B3LYP-D4/C-PCM predicts that the second TS in the aqueous Zr-O bond-breaking reaction between H₃PO₄ and the Zr(OH)₃-OZr(OH)₃ cluster model of ZrO₂ (6 further explicit waters, etchant at 1 mol/L, a path on which the metal first binds the new group; at this point: Zr-O breaks) has a distance between the central Zr and the leaving O of 3.261 angstrom and an imaginary frequency magnitude of 82 cm⁻¹.
B3LYP-D4/C-PCM predicts that Zr(OH)₃-OZr(OH)₃ + HF₂⁻ + NH₄⁺ (aq), TS3 of Zr-O cleavage, ZrO₂ cluster model (3 further explicit waters, etchant at 1 mol/L, its parts already together, a path on which the metal first binds the new group; at this point: 2 H transfers) has a distance between the central Zr and the leaving O of 2.086 angstrom and an imaginary frequency magnitude of 421 cm⁻¹.
B3LYP-D4/C-PCM predicts that the third intermediate in the aqueous cleavage of the Zr-O bond of Zr(OH)3-OZr(OH)3 (a cluster model of ZrO2) by HO2⁻ (keeping its O-O bond) (3 further explicit waters, etchant at 1 mol/L, a path on which the metal first binds the new group; at this point: with the bond whole and a new group other than water on the metal) has a distance between the central Zr and the leaving O of 2.184 angstrom.
B3LYP-D4/C-PCM predicts that the third intermediate in the aqueous cleavage of the Zr-O bond of Zr(OSiH3)2(OH)-OSiH3 (a cluster model of a silicate of Zr) by H2O2 (keeping its O-O bond) (3 further explicit waters, etchant at 1 mol/L, a path on which the metal first binds the new group; at this point: with the bond whole and a new group other than water on the metal) has a distance between the central Zr and the leaving O of 2.338 angstrom.
B3LYP-D4/C-PCM predicts that intermediate 2 of the aqueous Zr(OH)₃-OZr(OH)₃ + H₃PO₄ reaction (Zr-O bond breaking, cluster model of ZrO₂) (1 further explicit water, etchant at 1 mol/L, a path on which the metal first binds the new group; at this point: with the bond whole and a new group other than water on the metal) has a distance between the central Zr and the leaving O of 2.245 angstrom.
B3LYP-D4/C-PCM predicts that the second intermediate in the aqueous cleavage of the Zr-O bond of Zr(OSiH3)2(OH)-OSiH3 (a cluster model of a silicate of Zr) by HF2⁻ (3 further explicit waters, etchant at 1 mol/L, a path on which the metal first binds the new group; at this point: with the bond whole and a new group other than water on the metal) has a distance between the central Zr and the leaving O of 2.022 angstrom.
B3LYP-D4/C-PCM predicts that the second transition state for cleavage of the Zr–O bond in the ZrO₂ cluster model Zr(OH)₃-OZr(OH)₃ by HF₂⁻ in water (4 further explicit waters, etchant at 1 mol/L, a path on which the metal first binds the new group; at this point: Zr-F forms and Zr-O breaks) has a distance between the central Zr and the leaving O of 2.196 angstrom, an imaginary frequency magnitude of 87 cm⁻¹, an internuclear distance of the nascent Zr–F bond of 2.881 angstrom and an angle between the incoming and leaving groups at the reaction center of 61 degrees.